Simulation summary

Calculations on adsorbed Si2Cl6 on Si-terminated Mo3Si(110) carrying 5.9 pre-adsorbed Br per nm² (simulation cell of 1.35 nm² in the surface plane) with r2SCAN+rVV10//rev-vdW-DF2 (remark: the same calculation in rev-vdW-DF2 missed its lab check on clean surfaces; it binds differently on the clean surface) yield a change in adsorption energy from the clean surface (positive if weaker) of 0.24 eV.